First-principles data

| Crystal | Space group | System | Functional | Lattice thermal conductivity in its best direction at 300 K by the Boltzmann equation in HSE06 [W/(m K)] | Mean lattice thermal conductivity with one isotope of each element at 300 K by the Boltzmann equation in HSE06 [W/(m K)] | Share of the heat-carrying phonons' scattering that is by four-phonon collisions at 300 K by the Boltzmann equation in HSE06 [%] | Free path beyond which half of the heat is carried at 300 K by the Boltzmann equation in HSE06 [nm] | Lattice thermal conductivity along a at 300 K by the Boltzmann equation in HSE06 [W/(m K)] | Lattice thermal conductivity along b at 300 K by the Boltzmann equation in HSE06 [W/(m K)] |
|---|---|---|---|---|---|---|---|---|---|
| orthorhombic OsSbS | Fdd2 | temperature: 300 | HSE06 | 32.14 | 29.03 | 1.9 | 150.9 | 29.21 | 24.00 |